* tetragonal AlLa2Ni4P3 [P-4m2, no. 115], substitutional Ga impurity at the Al site, 1 in 4: optB88-vdW density of states within about 0.4 eV of the Fermi energy 0.584 states/eV per atom
* cubic NNi6Pd2(111) [Fm-3m, no. 225], 4.2 Å film: PBEsol+DMFT maximum long-time d-shell magnetic moment in the paramagnetic phase 0.518 μB, largest unscreened (instantaneous) d-shell local moment 1.071 μB, quasiparticle mass renormalisation 2.917
* orthorhombic BiCs2Li [Cmcm, no. 63], neutral Bi monovacancy, 32-atom cell: PBE0-1/3 (remark: doubtful) computed largest spacing between adjacent energy levels near the Fermi level 1.008 eV, computed energy gap between occupied and unoccupied states 1.008 eV, total magnetic moment per cell 1 μB
* monoclinic Cd3K3Na3PbS12Sn2 [C2, no. 5]: TASK reflectance at 589 nm 13.88 %, refractive index n (λ = 589 nm) 2.188, extinction coefficient at 589 nm 0.000, refractive index n (λ = 193 nm) 2.226, extinction coefficient at 193 nm 0.983
* trigonal FFeSe [P3m1, no. 156]: r²SCAN+rVV10 computed band gap E_g 0.0 eV
* monoclinic AgNb3O8 [Cm, no. 8], substitutional S impurity at the O site (site 7 of 8), 12.5% S: r²SCAN+rVV10 computed largest spacing between adjacent energy levels near the Fermi level 1.814 eV, computed energy gap between occupied and unoccupied states 1.814 eV
* monoclinic Al4C3NTi8 [P2/m, no. 10]: HSE06 density of states within about 0.4 eV of the Fermi energy 0.289 states/eV per atom
* Pd4GaAl3 [R3], neutral N interstitial, 32-atom cell: vdW-DF3-opt2 density of states within about 0.4 eV of the Fermi energy 0.238 states/eV per atom
* AlB2-type BaGa2 [P6/mmm]: OFR2 density of states within about 0.4 eV of the Fermi energy 0.555 states/eV per atom
* Mn3Ga4 [R-3m], (0001) surface, 19.5 Å film: r2SCAN magnetic moment 1.2 μ_B/atom
* monoclinic Hf4O4TiZr3 [Cm, no. 8]: MACE-MPA-0 (machine-learned potential) S-wave velocity of the polycrystalline material 2.605 km/s, Debye temperature (elastic) 349.7 K
* Cr3Au5 [Cmmm], Mo substituting for Cr (next to 8 Au and 4 Cr), 1 in 12: r2SCAN (remark: not the ground state; doubtful) substitution energy 0.6 eV